{"compound": "Bi2SiS5", "space_group": "#139", "method": "r2SCAN+rVV10", "theoretical band gap [eV]": 0.00}
{"compound": "NbTa2LaN6", "space_group": "#62", "method": "DFT-r2SCAN", "theoretical band gap [eV]": 1.28}